We ran rev-vdW-DF2 on SiH₂Cl₂ adsorbed at 5.7 CO nm⁻² precoverage on the Ni-terminated δ-Ni₂Si(100) surface (axes b<a<c) (1.05 nm² cell) (remark: this method missed its lab check on clean surfaces; the layer rearranges into a higher form than its reference, and a lower one may exist; an adsorbed state may be short-lived; it may split as it lands) and found that its adsorption energy penalty vs. the clean surface (positive = weaker binding) is 0.56 eV. When dissociation of adsorbed H₂O₂ into 2 OH* on Mo(110) precovered with 2.3 EtCp nm⁻² (1.75 nm² cell) is calculated with harmonic transition-state theory on RPBE//rev-vdW-DF2 (remark: an adsorbed state may be short-lived; no saddle, as the path falls straight to the products), the log10 k_fwd (s⁻¹) at 200 °C is 8.5, the log10 k_fwd (s⁻¹) at 300 °C is 9.1 and the log10 k_fwd (s⁻¹) at 400 °C is 9.5. We ran harmonic transition-state theory on optB88-vdW//rev-vdW-DF2 on the reaction Ir(EtCp)(chd)* → Ir(EtCp)* + chd* on Ir(211) precovered with 1.6 (EtCp) per nm² (1.82 nm² cell, chd: 1,3-cyclohexadiene) (remark: the same calculation in rev-vdW-DF2 missed its lab check on clean surfaces' barriers; an adsorbate's ring lies on the surface, and has nearly left its metal; may be too fast, as any rise to the separated fragments isn't counted) and found that its log10 k_fwd (s⁻¹) at 200 °C is 6.5, its log10 k_fwd (s⁻¹) at 300 °C is 7.8 and its log10 k_fwd (s⁻¹) at 400 °C is 8.7. We ran DFT-r2SCAN on an O atom (bonded to 4 Zn; 3.77 Å from the defect) at interstitial H (charge -1; as a hydroxyl; nearest metals Ga at 2.5 Å, Zn at 2.6 Å, Ga at 2.7 Å, Zn at 2.7 Å and Zn at 2.7 Å) in amorphous GaZnO_x (Ga/Zn = 1/2) (remark: not checked against measurements; a learned potential made the glass; metals trap two of the electrons, and in HSE06 such forms are almost never as stable as charge +1; without the cell's charged background, about 0.2 eV higher per unit of positive charge; with the core hole its sign may differ) and found that its ΔEB(O 1s, initial state) with respect to the pristine-film O average is -0.13 eV and its initial-state O 1s core-level binding energy shift relative to the same atom in the defect-free structure is -0.05 eV. When Sb replacing N in 2H-aluminium nitride (charge +3, spin 3/2, about C3v symmetry, nucleus: N with 4 Al at 1.82 to 1.91 Å, 3.42 Å from the atom with the most spin, mean of 3 alike) is calculated with DFT-HSE06 (remark: the ground state is unsure), the ¹⁴N isotropic hyperfine coupling constant is 1.99 MHz, the nitrogen-14 anisotropic hyperfine parameter (A∥ − a)/2 is 0.97 MHz, the ¹⁴N quadrupole coupling constant e²qQ/h is 0.26 MHz, the electric field gradient asymmetry parameter is 0.45, the local spin population from Voronoi analysis is 0.052 electrons and the integrated s spin density inside the atomic PAW sphere is 0.003 electrons. We ran DD-PBE0 on r2SCAN geometries on an additional Mo atom in BPSG containing three B and two P atoms for every 14 Si atoms (charge +1, Fermi level at mid-gap, mean over cells' lowest sites) (remark: not checked against measurements; the glass is a bond-switching model; this method may prefer other sites) and found that its insertion energy relative to an isolated Mo atom is -2.06 eV. We ran r2SCAN ΔSCF on r2SCAN+rVV10 geometries on a C atom (in C2H6Ga; bonded to 3 H and Ga; one of 2 alike) of the adsorbed product of the step GaMe3 → GaMe2* + Me* on pristine (10-10)-oriented slab of wurtzite-phase ZnO (coverage 0.75 per nm²) (remark: not checked against measurements; the product may have lower forms) and found that its shift in carbon 1s binding energy from that of carbon bonded to 3 H and Ga in trimethylgallium vapour is -0.67 eV, its initial-state contribution to the C 1s core-level shift relative to C bonded to 3 H and Ga in gaseous GaMe3 is 0.68 eV and its C 1s CLS final-state contribution (ref. C bonded to 3 H and Ga, gaseous TMGa) is -1.35 eV. We ran ωB97M-V/SMD//B3LYP-D4 on the reaction of HF(aq) with the low-k SiOCH model cluster Si(OH)₃-CH₃ that cleaves the Si–C bond (no further explicit waters, etchant at 1 mol/L, an alternative to the lowest path found, direct path with no adduct) (remark: this method missed its lab check) and found that its largest free energy barrier at 25 °C measured from the reactants or any preceding minimum is 167.8 kJ mol⁻¹. When Cl at a vacancy of Si near Si on Ni's site in NiSi₂ (nickel disilicide) (Fm-3m) is calculated with DFT-PBEsol (remark: not checked against measurements; the real crystal may never be dilute in its defects), the formation energy relative to that of off-center Cl on Ni's site is -0.56 eV. We ran optB88-vdW on rev-vdW-DF2 geometries on an ordered monolayer of the aminosilane C14H16F17NSi (O-H* + R-SiMe2(NMe2) → O-SiMe2R* + HNMe2, R = 1H,1H,2H,2H-perfluorodecyl) on Si(111), with one OH on each top Si atom (2.61 molecules per nm², 1 per cell) (remark: not checked against measurements) and found that its energy change per molecule on reaction of the gas with the uncoated surface (negative if energy is released) is -1.86 eV. When the N–Mo complex (N_O–Mo_In) in bixbyite diindium trioxide (Ia-3) (charge +1, spin 1/2, on the In site with 6 O at a mean 2.19 Å, about C1 symmetry, nucleus: In with 6 O at 2.12 to 2.27 Å, 3.37 Å from the atom with the most spin) is calculated with r2SCAN on HSE06 geometries (remark: the isotropic part lacks core polarization), the A_iso(¹¹⁵In) is 243 MHz and the anisotropic ¹¹⁵In hyperfine interaction constant b (A∥ = a + 2b) is 4.22 MHz. We ran rev-vdW-DF2 on surface-bound AlH₂F on aluminum-terminated Ni₂Al₃(10-11) (remark: this method missed its lab check) and found that its E_ads (negative if bound) is -2.28 eV and its formation energy referenced to solid Al and gas-phase HF and H₂ is -2.72 eV.